Computed values

## two-dimensional GeS monolayer with the SnS-type lattice, ε_zigzag = +4%, armchair axis fixed, relaxed from a polar configuration
r2SCAN+rVV10 results
remark: not checked against measurements
valence band edge E_v at the zone centre relative to the vacuum above the top surface: -5.356 eV
vacuum-aligned CBM at fractional position 0.77 along Γ→Y (top-side vacuum reference): -3.228 eV

## vdW heterobilayer (top layer SnS2, bottom layer ZrS2, 0° twist, AbC AbC stacking), stacking sequence read from the bottom up, capital letters denote anions, lattice-matched by strain
LDA results
remark: not checked against measurements
VBM energy with the top-side vacuum level set to zero: -6.566 eV
vacuum-aligned CBM (top-side vacuum reference): -5.687 eV

## a 3-layer stack of α-In2Se3 (fourfold side down) in AbBcA BaAcB AbBcA stacking, sites lettered from the bottom, anions in capitals
rev-vdW-DF2 results
remark: not checked against measurements; rough, as the gap is nearly or fully closed
VBM energy with the top-side vacuum level set to zero: -6.482 eV
vacuum-aligned CBM (top-side vacuum reference): -6.564 eV

## 5-layer stack of MoS2 in AbA BcB CaC BcB AbA stacking, stacking order: bottom → top, anions: uppercase
rev-vdW-DF2 with spin-orbit coupling results
remark: not checked against measurements
valence band edge E_v at the zone centre relative to the vacuum above the top surface: -5.435 eV
contribution of layer 1 from the bottom to the valence band maximum: 4 %
contribution of layer 2 from the bottom to the valence band maximum: 24 %
contribution of layer 3 from the bottom to the valence band maximum: 45 %
contribution of layer 4 from the bottom to the valence band maximum: 24 %
contribution of layer 5 from the bottom to the valence band maximum: 4 %

## a 4-layer stack of H-MoTe2 in AbA CaC AcA CbC stacking, sites lettered from the bottom, anions in capitals
optB86b-vdW results
remark: not checked against measurements
VBM energy with the top-side vacuum level set to zero: -5.004 eV
vacuum-aligned CBM (top-side vacuum reference): -4.158 eV

## 4-layer stack of InSe in AbbA BccB CbbC BaaB stacking, stacking order: bottom → top, anions: uppercase
rev-vdW-DF2 with spin-orbit coupling results
remark: not checked against measurements
E_VBM relative to the top-surface vacuum level, at k = Γ + 0.15(K − Γ): -5.622 eV
contribution of layer 1 from the bottom to the valence band maximum: 16 %
contribution of layer 2 from the bottom to the valence band maximum: 33 %
contribution of layer 3 from the bottom to the valence band maximum: 34 %
contribution of layer 4 from the bottom to the valence band maximum: 17 %
E_C(Γ) − E_vac,top: -5.029 eV

## 1L SnS2 on 1L GaSe in parallel orientation with AbbA BcA registry, stacking sequence read from the bottom up, capital letters denote anions, lattice-matched by strain
LDA results
remark: not checked against measurements
VBM energy with the top-side vacuum level set to zero: -6.089 eV
vacuum-aligned CBM (top-side vacuum reference): -5.472 eV

## a parallel bilayer of WS2 in AbA BcB stacking, under a vertical pressure of 1 GPa, sites lettered from the bottom, anions in capitals
LDA results
remark: not checked against measurements
VBM energy with the top-side vacuum level set to zero: -5.449 eV
vacuum-aligned CBM (top-side vacuum reference): -4.204 eV

## bilayer of WSSe (Se-W-S from the bottom) on MoSSe (Se-Mo-S from the bottom) in AbA CaC stacking, stacking sequence read from the bottom up, capital letters denote anions, lattice-matched by strain
optB86b-vdW results
remark: not checked against measurements
VBM energy with the top-side vacuum level set to zero: -5.897 eV
vacuum-aligned CBM (top-side vacuum reference): -5.088 eV

## 5-layer MoSe2 with AbA CaC AbA CaC AbA stacking, stacking order: bottom → top, anions: uppercase
rev-vdW-DF2 results
remark: not checked against measurements
VBM energy with the top-side vacuum level set to zero: -5.249 eV
vacuum-aligned CBM (top-side vacuum reference): -4.339 eV

## a 5-layer stack of WSe2 in AbA CaC AcA BaB AbA stacking, sites lettered from the bottom, anions in capitals
HSE06 on r2SCAN+rVV10 geometries results
remark: not checked against measurements
valence band edge E_v at the zone centre relative to the vacuum above the top surface: -5.205 eV
contribution of layer 1 from the bottom to the valence band maximum: 10 %
contribution of layer 2 from the bottom to the valence band maximum: 34 %
contribution of layer 3 from the bottom to the valence band maximum: 37 %
contribution of layer 4 from the bottom to the valence band maximum: 16 %
contribution of layer 5 from the bottom to the valence band maximum: 3 %

## two-dimensional NbOBr2 monolayer with the NbOI2-type lattice, +4% in-plane biaxial strain, relaxed starting from a polar phase
PBEsol results
remark: not checked against measurements
VBM energy with the top-side vacuum level set to zero: -5.525 eV
vacuum-aligned CBM (top-side vacuum reference): -4.516 eV